Computed values

[r2SCAN meta-GGA] orthorhombic Al₅As₄Sb (Imm2), point defect Liᵢ (q = 0), 30-atom supercell, elemental reference states: formation enthalpy = 0.50 eV
[DFT (PBEsol)] monoclinic Y₄Ir₄Ga (C2/m), point defect Ga_Ir (q = 0) (9-fold site), 27-atom supercell, elemental reference states: formation enthalpy = 0.06 eV
[r2SCAN-L] Mg2Rh3Ge2 (R-3m), neutral Mg-on-Ge antisite, 28-atom cell, from the pure elements (remark: doubtful: it includes the strain energy of another functional's geometry): formation enthalpy = 0.41 eV
[HSE06 hybrid DFT] Au4AgCu2 (Pbam), neutral Au vacancy (11-fold site), 28-atom cell, from the pure elements (remark: doubtful: it includes the strain energy of another functional's geometry): formation enthalpy = 0.87 eV
[HSE06 hybrid DFT] hexagonal TiNbGe (P6̄2m), point defect v_Ge (q = 0) (9-fold site), 27-atom supercell, elemental reference states (remark: doubtful: it includes the strain energy of another functional's geometry): formation enthalpy = 3.36 eV
[DFT (PBEsol)] hexagonal FrYPo₂ (P6₃/mmc), point defect v_Po (q = 0), 32-atom supercell, elemental reference states: formation enthalpy = 3.33 eV
[r2SCAN meta-GGA] monoclinic La₄CoSnBi (P2₁/m), point defect v_La (q = 0) (next to 2 Bi, 1 Co, 4 La and 3 Sn), 28-atom supercell, elemental reference states: formation enthalpy = 3.22 eV
[SevenNet-0 (machine-learned potential)] rhombohedral Sc₄Pt₂AuAg (R3̄m), point defect v_Pt (q = 0), 32-atom supercell, elemental reference states: formation enthalpy = 2.55 eV
[r2SCAN meta-GGA] monoclinic Y₆TaNbO₁₄ (C2/m), point defect v_O (q = 0) (site 2 of 5), 44-atom supercell, elemental reference states: formation enthalpy = 5.83 eV
[SevenNet-l3i5 (machine-learned potential)] tetragonal UCu₄Al₈ (I4/mmm), point defect U_Cu (q = 0), 26-atom supercell, elemental reference states: formation enthalpy = 1.89 eV
[AM05] orthorhombic CoCuAl₆ (Pmmm), point defect v_Co (q = 0), 32-atom supercell, elemental reference states (remark: doubtful: it includes the strain energy of another functional's geometry): formation enthalpy = 1.65 eV
[DFT (PBEsol)] Ti2RhSi2 (P4/mbm), neutral Si-on-Rh antisite, 30-atom cell, from the pure elements: formation enthalpy = 2.32 eV
[HSE06 hybrid DFT] triclinic Hf₂Ta₃NbC₆ (P1̄), point defect Ta_Hf (q = 0), 24-atom supercell, elemental reference states (remark: doubtful: it includes the strain energy of another functional's geometry): formation enthalpy = 0.86 eV
[HSE06 hybrid DFT] tetragonal Cs₂TeCl₄I₂ (I4/mmm), point defect I_Te (q = 0), 36-atom supercell, elemental reference states: formation enthalpy = 2.97 eV
[r2SCAN meta-GGA] tetragonal CaRu₂P₂ (I4/mmm), point defect Cᵢ (q = 0), 25-atom supercell, elemental reference states: formation enthalpy = 1.80 eV
[HSE06 hybrid DFT] trigonal Cd₃ZnS₂Te₂ (P3m1), point defect Cd_Te (q = 0) (next to 4 Cd), 32-atom supercell, elemental reference states (remark: doubtful: it includes the strain energy of another functional's geometry): formation enthalpy = 3.12 eV
[DFT (PBEsol)] Pt5InBi (P4/mmm), neutral Pt vacancy (12-fold site), 28-atom cell, from the pure elements: formation enthalpy = 0.61 eV
[r2SCAN+rVV10] TaCr3Al2C2 (P3m1), neutral C vacancy (next to 3 Cr and 3 Ta), 32-atom cell, from the pure elements: formation enthalpy = 1.44 eV
[DFT (PBEsol)] trigonal CrTiWN₃ (P3m1), point defect Oᵢ (q = 0), 24-atom supercell, elemental reference states (remark: doubtful): formation enthalpy = 2.98 eV
[PET-OMat-S (machine-learned potential)] tetragonal Sr₂PdNi₃As₄ (P4̄m2), point defect Asᵢ (q = 0), 30-atom supercell, elemental reference states: formation enthalpy = 1.95 eV
[HSE06 hybrid DFT] SrMg5In2 (Immm), neutral Mg-on-In antisite, 24-atom cell, from the pure elements (remark: doubtful: it includes the strain energy of another functional's geometry): formation enthalpy = 1.02 eV
[DFT-LDA] Zn3STe2 (P63mc), neutral H interstitial, 36-atom cell, from the pure elements (remark: doubtful: it includes the strain energy of another functional's geometry): formation enthalpy = 0.88 eV
[HSE06 hybrid DFT] trigonal AuCuSn₂ (P3̄m1), point defect v_Au (q = 0) (next to 2 Au and 6 Sn), 36-atom supercell, elemental reference states (remark: doubtful: it includes the strain energy of another functional's geometry): formation enthalpy = 0.48 eV
[r2SCAN+SOC] orthorhombic Sr₄AuZn₃ (Pmm2), point defect Xeᵢ (q = 0), 32-atom supercell, elemental reference states (remark: doubtful: it includes the strain energy of another functional's geometry): formation enthalpy = 3.01 eV